Calculated properties

When rhombohedral BiAu3Ca4 (R-3m) is calculated with r²SCAN, the volume per atom is 26 A^3/atom.

We ran HSE06 on tetragonal CuPd6Nb (P4/mmm) and found that its average DOS within approximately ±0.4 eV of the Fermi level is 0.497 states/eV per atom.

We ran r2SCAN+D3(BJ) on monoclinic Zr2TiHfSe2O10 (Cm) and found that its formation enthalpy is -2.5 eV atom⁻¹.

When monoclinic Bi2Sn2RbCs (Cm) is calculated with PET-OMat-S+D3(BJ) (machine-learned potential), the Hill shear modulus is 9.17 GPa, the VRH-averaged elastic modulus E is 24.03 GPa, the max. Γ phonon freq. (computed cell) is 143.0 cm^-1, the mixing enthalpy with respect to P63mc CsSnBi and P63mc RbSnBi is 0.563 meV/atom, the isotropic Poisson ratio (VRH) is 0.310 and the longitudinal sound velocity v_l (polycrystalline) is 2.401 km s⁻¹.

When triclinic Pt3NiPd8 (P1) is calculated with HSE06, the net magnetic moment μ is 0.5 μ_B/atom.

We ran HSE06 on a neutral Ag monovacancy (VAg) (site 5 of 7) in orthorhombic SnGaAg14 (Amm2) (32-atom cell) and found that its average DOS within approximately ±0.4 eV of the Fermi level is 0.261 states/eV per atom.

We ran r²SCAN on monoclinic Nb2Ti3C4 (C2/m) and found that its unit-cell edge length a is 10.22 angstrom, its unit cell dimension b is 3.111 angstrom, its c lattice constant is 7.549 angstrom, its density ρ is 5.979 g cm⁻³, its average nearest-neighbor distance ⟨d_NN⟩ is 2.118 angstrom and its conventional unit cell angle β is 119.1 degrees.

When monoclinic AlCu4 (P2_1/m) is calculated with TM (remark: doubtful: it includes the strain energy of another functional's geometry), the formation enthalpy is -0.2 eV atom⁻¹.

We ran r2SCAN+D3(BJ)-ATM on a neutral S monovacancy (VS) (6-fold site) in a sheet of Bi2CaS4 (28-atom cell, from the pure elements) and found that its formation energy E_f is 3.5 eV.

When tetragonal Ni2Zr2Sb (P4/mbm) is calculated with PBEsol, the lowest optical phonon frequency at Γ (imaginary shown as negative) is 96.15 cm^-1.

When a neutral C interstitial (C_i) in cubic Ti3TaC4 (Pm-3m) (32-atom cell, from the pure elements) is calculated with r²SCAN (remark: doubtful), the formation energy E_f is 4.2 eV.

When tetragonal NiRh (I4_1/amd) is calculated with r2SCAN+SOC (remark: doubtful: a missing or small moment may come from starting with too little spin, or none), the average DOS within approximately ±0.2 eV of the Fermi level is 1.527 states/eV per atom.

When rock-salt CdS (Fm-3m) is calculated with HSE06, the theoretical band-gap energy is 1.2 eV. As measured, CdS (wurtzite, P63mc) has a band gap of 2.42 eV (at Γ).

We ran HSEsol on LaV2Si2C (P4/mmm) and found that its average DOS within approximately ±0.4 eV of the Fermi level is 0.384 states/eV per atom.

When monoclinic Al6Zr5Hf (C2/m) (middle pair) is calculated with BEEF-vdW, the average DOS within approximately ±0.4 eV of the Fermi level is 0.785 states/eV per atom.

When a (001) surface slab of Ni2Fe (about 9 Å thick) is calculated with HSE06, the electron work function is 4.2 eV.

When a 2D form of monoclinic Ga4In2Te5Se (Cm) (2 layers) is calculated with rVV10, the CBM effective mass is 0.20 m_e.

We ran r²SCAN on tetragonal Rh5Ir3(110) (P4/mmm) (5.7 Å film) and found that its surface formation energy is 2.8 J/m2.

We ran MACE-MPA-0 (machine-learned potential) on rhombohedral AlCo2Fe2 (R-3m) and found that its Hill shear modulus is 100.0 GPa, its VRH-averaged elastic modulus E is 258.1 GPa, its elastic stiffness coefficient c11 is 368.4 GPa, its elastic stiffness coefficient c12 is 139.3 GPa, its elastic stiffness coefficient c13 is 108.7 GPa and its elastic stiffness coefficient c33 is 392.4 GPa.

We ran HSE06 on the (110) surface of YAg2Al (Fm-3m) (4.8 Å film) and found that its average DOS within approximately ±0.2 eV of the Fermi level is 0.346 states/eV per atom.

When hexagonal In3PdRu2Sc3(10-10) (P-62m) (13.2 Å film) is calculated with MS-PBEl (remark: doubtful: it includes the strain energy of another functional's geometry), the surface formation energy is 1.5 J/m2.

When I substituting for Se (3-fold site) in Mo3Se4 (R-3) (1 in 16) is calculated with HSE06, the theoretical largest energy gap near the Fermi level is 1.603 eV and the theoretical gap between the highest occupied and lowest unoccupied levels is 0.000 eV. Experiment gives undoped Mo3Se4 (Chevrel phase, R-3) a band gap of 0 eV (a metal, no gap).

We ran r²SCAN on rhombohedral tantalum disulphide (TaS2) (R-3m) and found that its average DOS within approximately ±0.4 eV of the Fermi level is 0.450 states/eV per atom.

When Ir3ZnGa2 (P4/mmm) is calculated with TM (remark: doubtful: it includes the strain energy of another functional's geometry), the formation enthalpy is -0.4 eV atom⁻¹.